tetragonal copper aluminum telluride in I-42d, tetragonal, molybdenum atom occupying an aluminum lattice site (Mo_Al), site fraction 1/8 | r²SCAN (remark: doubtful) | substitution energy E_sub 2.96 eV
triclinic ordered In0.625Ga0.375Se0.5S0.5 in P1, triclinic, bromine atom occupying a selenium lattice site (Br_Se) (site 2 of 4), site fraction 1/8 | LDA (remark: doubtful: it includes the strain energy of another functional's geometry) | substitution energy E_sub 0.47 eV
cotunnite HfO2 in Pnma, Ca substituting for Hf, 1 in 16 | HSE06 (remark: doubtful: it includes the strain energy of another functional's geometry) | substitution energy E_sub 8.04 eV
D022 titanium trialuminide, tungsten atom occupying a titanium lattice site (W_Ti), site fraction 1/9 | optB88-vdW (remark: doubtful: it includes the strain energy of another functional's geometry) | substitution energy E_sub 0.82 eV
YSc3In2N6 in C2, O substituting for N (site 1 of 3), 1 in 18 | r²SCAN | substitution energy E_sub -2.23 eV
ZnInAlTe4 in I-4, Hg substituting for In, 1 in 5 | PBEsol | substitution energy E_sub 1.06 eV
Ga8TeSe3S4 in Pm, P substituting for S (site 1 of 4), 1 in 8 | LDA (remark: doubtful: it includes the strain energy of another functional's geometry) | substitution energy E_sub 1.64 eV
ε-indium monoselenide, manganese atom occupying an indium lattice site (Mn_In) (site 1 of 2), site fraction 1/16 | r²SCAN+rVV10 | substitution energy E_sub 0.53 eV
cubic W3Ru in Pm-3n, cubic, vanadium atom occupying a tungsten lattice site, site fraction 1/24 | r²SCAN | substitution energy E_sub -0.68 eV
orthorhombic CuSbTe in Pnma, orthorhombic, zinc atom occupying a copper lattice site (Zn_Cu), site fraction 1/8 | PBEsol (remark: doubtful: it includes the strain energy of another functional's geometry) | substitution energy E_sub -0.08 eV
tetragonal Sr3AlO4F in I4/mcm, tetragonal, cadmium atom occupying an aluminum lattice site (Cd_Al), site fraction 1/4 | r²SCAN (remark: doubtful: two programs disagree under PBEsol) | substitution energy E_sub 8.18 eV
orthorhombic ordered VMoGe1.5Si2.5 in Amm2, orthorhombic, hafnium atom occupying a vanadium lattice site (Hf_V) (next to 3 Ge and 7 Si), site fraction 1/6 | r²SCAN | substitution energy E_sub 0.45 eV
orthorhombic Ti4N in Cmmm, orthorhombic, fluorine atom occupying a nitrogen lattice site (F_N), site fraction 1/6 | HSE06 (remark: doubtful: it includes the strain energy of another functional's geometry) | substitution energy E_sub 0.53 eV
orthorhombic Sr2MgRh4As3 in C222, orthorhombic, gold atom occupying a rhodium lattice site (Au_Rh) (site 2 of 3), site fraction 1/12 | r²SCAN | substitution energy E_sub 1.31 eV
orthorhombic Ag2CdGeS4 in Pna2_1, orthorhombic, zinc atom occupying a cadmium lattice site (Zn_Cd), site fraction 1/4 | r²SCAN+SOC | substitution energy E_sub -0.24 eV
orthorhombic Au5In3 in Cmcm, orthorhombic, tin atom occupying an indium lattice site (Sn_In) (7-fold site), site fraction 1/12 | PBEsol | substitution energy E_sub 0.06 eV